Simulation summary

solid Ca(C13H22N)2 (C13H22N has SMILES Cc1c(C)c(CCN(C)C)[c-](C)c1C), molecular crystal, R-3c symmetry, primitive-cell Z = 6, hypothetical structure with the Ba analogue as template by rev-vdW-DF2 (remark: this method missed its lab check on differences between like compounds; this functional's sublimation energies depend on the pseudopotentials) -> vibrationless sublimation energy Δ_subE at 0 K 157.5 kJ mol⁻¹, enthalpy of sublimation at 298 K, estimated as the static sublimation energy minus 2RT 152.6 kJ mol⁻¹, negative of the intermolecular contribution to the lattice energy (−U_inter) 161.6 kJ mol⁻¹, energy change on relaxing an isolated molecule from its crystal geometry -4.1 kJ mol⁻¹
ferroelectric orthorhombic hafnia, carbon-for-oxygen substitution adjacent to a carbon-for-oxygen substitution, charge -1, spin 1/2, on the O site with 4 Hf at a mean 2.18 Å and the O site with 4 Hf at a mean 2.18 Å, about C1 symmetry, nucleus: Hf with 6 O at 2.05 to 2.27 Å and 1 C at 2.33 Å, 3.56 Å from the atom with the most spin by DD-PBE0 on HSE06 geometries (remark: the electron may be partly the host's own) -> integrated spin magnetization in the atom's Voronoi volume 0.053 electrons
BF(ads) on Rh(100) by r2SCAN+rVV10//rev-vdW-DF2 (remark: the same calculation in rev-vdW-DF2 missed its lab check) -> ΔE_f (vs. BH3(g), HF(g), H2(g)) -3.62 eV
amorphous multicomponent oxide with In, Ga and Zn cations in a mole ratio of 3:2:1, Zn atom (bonded to 4 O; to 5 O without the defect; 2.47 Å from the defect) at an O vacancy (charge +2; the missing O was bonded to 1 Ga and 3 Zn; nearest metals Zn at 2.4 Å, Zn at 2.5 Å, Zn at 2.6 Å, Ga at 2.7 Å and In at 3.1 Å) by r²SCAN (remark: such values missed their lab check; a learned potential made the glass) -> C_Q (e²qQ/h) of ⁶⁷Zn 28.2 MHz, η (EFG) 0.53
MgSiO3 in non-crystalline form, one H2O molecule, transition-state structure in one cell's limiting constriction, whose centre lies 1.51 Å from the nearest atom of the undistorted network, shortest contact 1.69 Å from guest H to host O by r2SCAN+rVV10 (remark: a learned potential made the glass; for the intact gas, which may also react with the glass; the gas reacts beyond the saddle; one of the path's saddles is unconfirmed, so the barrier may be too low; a lower path may be missing; the top is approximate, as no saddle converged) -> harmonic vibrational frequency of the guest's 7th highest mode with the glass atoms frozen 450 1/cm, harmonic vibrational frequency of the guest's 8th highest mode with the glass atoms frozen 340 1/cm
atomic H adsorbed on Co/Si-terminated CoSi(100) precovered with 1.3 iPr-amd per nm², 1.56 nm² cell, iPr-amd: N,N'-diisopropylacetamidinate by optB88-vdW//rev-vdW-DF2 (remark: the same calculation in rev-vdW-DF2 missed its lab check on clean surfaces) -> formation energy w.r.t. H2 gas -0.21 eV
F-transfer step from adsorbed CF2 to the Pt(111) surface, CF2* → CF* + F* by RPBE//rev-vdW-DF2 -> activation energy from the adsorbed reactant 0.86 eV
silicon, arsenic substitutional adjacent to a zinc substitutional, total magnetic moment 1 μB for q = 0 and 0 μB for q = -1 by HISS (remark: such values missed their lab check) -> luminescence band width at 0 K for capture of an electron by the defect with charge 0 0.18 eV, emission FWHM at 0 K for hole capture in charge state -1 0.14 eV
indium gallium oxide (amorphous, 3 In per 1 Ga), O atom (neighbours In at 2.09 Å (which has 5 O), In at 2.14 Å (6 O), In at 2.20 Å (6 O), In at 2.31 Å (6 O)), quenched, defect-free, sample ID 8, 1 eV broadening applied, energy calibrant: measured ZnO peak by r2SCAN with half a core hole (remark: not checked against measurements; a learned potential made the glass) -> absolute height of the 1st of 3 peaks in the oxygen K-edge absorption spectrum 1.22 Mb, O K-edge XAS peak cross-section (peak 2 of 3) 1.05 Mb, maximum cross-section of the 3rd of 3 peaks in the O K-edge absorption spectrum 1.02 Mb
SiH2CH3 surface species on the silicon termination of C54-TiSi2(111) with C6H6 preadsorbed at an areal density of 1.7 nm⁻², surface cell area 1.82 nm² by rev-vdW-DF2 (remark: this method missed its lab check on clean surfaces) -> ΔE_f (vs. CH4(g), SiH4(g), H2(g)) -0.32 eV
a-InGaZnO4 (cooling rate 3 K/ps), O atom (neighbours Zn at 1.96 Å (which has 5 O), Zn at 2.01 Å (4 O), Zn at 2.09 Å (4 O), In at 2.13 Å (5 O)), quenched, defect-free, sample ID 7, 1 eV broadening applied, energy calibrant: measured ZnO peak by r2SCAN with half a core hole (remark: such values missed their lab check; a learned potential made the glass) -> rising-edge energy at 0.25 Mb in the O K-edge absorption spectrum 532.01 eV, centroid energy of the O K-edge absorption spectrum between 528 and 548 eV 538.59 eV, O K-edge XANES peak energy (peak 1 of 4) 534.7 eV, hν at the 2nd of 4 O K-edge absorption maxima 537.4 eV, O K-edge photoabsorption peak location (no. 3 of 4) 540.2 eV, photon energy of the 4th of 4 absorption maxima at the oxygen K edge 545.6 eV
cubic boron arsenide [No. 216], [111] tensile test at a constant confining pressure of 8 GPa, other stresses relaxed, stress and strain measured from the hydrostatically compressed state by r²SCAN (remark: not checked against measurements) -> ideal tensile strength (first maximum of the true stress) 37.2 GPa, engineering strain corresponding to the ideal tensile strength 17.5 %
interstitial copper near the Si4O5N2/Si(001) heterointerface, 0.0 Å into the Si from interface 2, bonded to 1 H + 1 N + 1 O + 2 Si at charge +1, Fermi level at the VBM of Si, against fcc Cu by HSE (remark: one site in one model; a hybrid's energy for a metal is a doubtful reference; not checked against measurements) -> ΔE_f, charge state +1 0.85 eV
fluorinated (-111) facet of m-HfO2 carrying 18.3 F per square nanometre, reaction HfBr2* + F* + SiBr4(g) → HfBr3* + SiFBr3(g) at a top Hf atom (originally bonded to 6 F; already out on the surface, 6.3 Å from its lattice site), rebuilt surface, 1.31 nm² simulation cell by HSE06-D3(BJ)//r2SCAN+rVV10 (remark: not checked against measurements; the surface has many rebuilt forms, and lower ones may exist; the surface is metastable, as it has a lower form) -> reaction energy of the ligand's uptake -0.28 eV
hydroxyl-terminated α-Al2O3(0001) (15.3 μ-OH/nm²), band of the antisymmetric Si-C stretch of CH3 bonded to Si (mixed with the rock of CH3 bonded to Si; one mode per cell) at the reacting site after the step O-H* + SiMe2(NMe2)2 → O-SiMe2(NMe2)* + HNMe2, cell area 1.4 nm² by r2SCAN+rVV10 (remark: such values missed their lab check in r2SCAN+rVV10; the product may have lower forms) -> vibrational frequency in the harmonic approximation 666 1/cm, harmonic frequency ω of the deuterated analog (D for H) 534 1/cm
cubic ruthenium monosilicide [No. 221], iron-for-silicon substitution by r²SCAN -> net Bader charge of iron 0.71 e, magnetic moment on the Fe atom 3.26 Bohr magnetons, relaxation volume ΔV_rel 0.6 Å^3, d_min(Fe-Ru) 2.57 angstrom, d_min(Fe-Si) 2.88 angstrom